Calculated properties

Formula	System	Method	Remark	Segregation energy from the film's middle (negative if favorable) [eV per Y]
isolated slab with 6 metal-atom layers built from bulk P42/nmc Hf0.5Zr0.5O2 in the (101) orientation	indexed on a 3.6 × 3.6 × 5.2 Å cell, Hf and Zr in alternate planes, 1×2 cell, bare, doped with 2 Y for Hf and 1 O vacancy per 90 Å² cell, dopants in the second cation layer at the face with the lower vacuum level before doping	r²SCAN+rVV10	this method missed its lab check	-0.519